When a neutral N vacancy (site 5 of 5) in Ga4Al2N5P (P3m1, No. 156) (36-atom simulation cell) is calculated with r²SCAN, the density of electronic states g(E) within roughly 0.4 eV on either side of the Fermi level is 0.140 states/eV per atom.
We ran r²SCAN on TiV3Al2C2 (P3m1, No. 156) and found that its density of electronic states g(E) within roughly 0.4 eV on either side of the Fermi level is 0.489 states/eV per atom.
We ran GGA-PBE on a Cl atom occupying a N lattice site (next to 5 Hf and 1 Zr) in HfZrN2 (P4/nmm, No. 129) (substitution level 1/16) and found that its density of electronic states g(E) within roughly 0.4 eV on either side of the Fermi level is 0.341 states/eV per atom.
We ran LAK on Sc substituting for Ti in TiCoNiSi3 (R3m) (under -1% of biaxial strain in the (0001) plane (on the ordered crystal's own axes), 1 in 4) and found that its density of electronic states g(E) within roughly 0.4 eV on either side of the Fermi level is 0.405 states/eV per atom.
When neutral Y on the Cu site in YAuCu4 (F-43m, No. 216) (24-atom simulation cell) is calculated with GGA-PBE, the density of electronic states g(E) within roughly 0.4 eV on either side of the Fermi level is 0.393 states/eV per atom.
We ran revPBE on a neutral Ti-on-W antisite (site 1 of 2) in TiW2HfSi4 (Pmm2) (32-atom cell) and found that its density of electronic states g(E) within roughly 0.4 eV on either side of the Fermi level is 0.507 states/eV per atom.
When an In atom occupying an Al lattice site in PtCuAl4 (I422, No. 97) (substitution level 1/16) is calculated with GGA-PBE, the density of electronic states g(E) within roughly 0.4 eV on either side of the Fermi level is 0.374 states/eV per atom.
When a neutral C interstitial in LaB6 (Pm-3m) (28-atom cell) is calculated with GGA-PBEsol, the density of electronic states g(E) within roughly 0.4 eV on either side of the Fermi level is 0.121 states/eV per atom.